{"formula": "Eu2NiCuAs2", "sg": "Pc", "xc": "DFT-r2SCAN", "density [g/cm³]": 7.82, "energy above competing phases [meV/atom]": 23, "cohesive energy [eV/atom]": 4.06, "states at Fermi level [per eV per atom]": 0.89}
{"formula": "Li2Cu5S5 (lithium copper sulfide)", "sg": "R3m", "case": "spin-paired calculation", "xc": "DFT-r2SCAN", "volume [Å³/atom]": 15.6}
{"formula": "La2CoCuI (lanthanum cobalt copper iodide)", "sg": "P-6m2", "xc": "DFT-r2SCAN", "largest atomic moment [μB]": 1.49, "magnetisation [T]": 0.00, "size of the spin polarisation at Fermi level [%]": 0.0, "lead of parallel spins over the best other order [meV per magnetic atom]": -12}
{"formula": "Li10Cu2BN5", "sg": "R-3m", "xc": "the RPA on formation and cohesion (on PBEsol's orbitals)", "formation energy by the RPA [eV per atom]": -0.50, "cohesive energy by the RPA [eV per atom]": 3.32}
{"formula": "GdNi2Ge2 (gadolinium nickel germanide)", "sg": "I4/mmm", "xc": "DFT-r2SCAN", "largest atomic moment [μB]": 7.12, "magnetisation [T]": 0.00, "size of the spin polarisation at Fermi level [%]": 0.0, "lead of parallel spins over the best other order [meV per magnetic atom]": -8}
{"formula": "Ca-Mn-Sn compound Ca2Mn5Sn3", "sg": "I4/mmm", "xc": "DFT-r2SCAN", "volume [Å³/atom]": 21.8}
{"formula": "10H-SiC", "sg": "P3m1", "xc": "DFT-PBE", "energy of formation [eV/atom]": -0.13, "observed": "SiC (phase not stated): formation enthalpy -65.3 kJ/mol, or -0.338 eV/atom (298 K, marked uncertain)"}
{"formula": "LaPtAl", "sg": "Pnma", "xc": "DFT-PBE", "energy of formation [eV/atom]": -1.04}
{"formula": "Gd3Ag7In2", "sg": "I4/mmm", "xc": "DFT-r2SCAN", "net moment [μB/atom]": 0.60}
{"formula": "LiCu2Sn", "sg": "Pmmn", "xc": "DFT-r2SCAN", "net moment [μB/atom]": 0.00}
{"formula": "LiLu2O3(OH)", "sg": "R3m", "xc": "PBE0", "net moment [μB/atom]": 0.00}
{"formula": "BaNi2Si2O8", "sg": "P-1", "xc": "r2SCAN+U", "net moment [μB/atom]": 0.00}
{"formula": "LaPd3O (lanthanum palladium oxide)", "sg": "P4/nmm", "xc": "DFT-r2SCAN", "remark": "the magnetic order is undecided", "largest atomic moment [μB]": 0.18, "magnetisation [T]": 0.04, "size of the spin polarisation at Fermi level [%]": 38, "lead of parallel spins over the best other order [meV per magnetic atom]": 0.0}
{"formula": "NaVSb (sodium vanadium antimonide)", "sg": "Pmma", "xc": "DFT-r2SCAN", "density [g/cm³]": 4.47, "energy above competing phases [meV/atom]": 65, "cohesive energy [eV/atom]": 3.11, "states at Fermi level [per eV per atom]": 0.19}
{"formula": "Th-Al compound ThAl3", "sg": "P63/mmc", "xc": "DFT-r2SCAN", "density [g/cm³]": 6.13, "cohesive energy [eV/atom]": 4.61, "states at Fermi level [per eV per atom]": 0.551, "observed": "density 6.141 g/cm³ (X-ray density)"}
{"formula": "BaMnSb2 (barium manganese antimonide)", "sg": "I4/mmm", "xc": "DFT-PBE", "net moment [μB/atom]": 0.00}